Calculated properties

According to DFT-r2SCAN, titanite-type CaGe2O5 (C2/c) has a mean electron effective mass of 0.35 m_e. At the MS-B86bl level, Sr2SiS4 (P21/m) shows a mean electron effective mass of 0.87 m_e.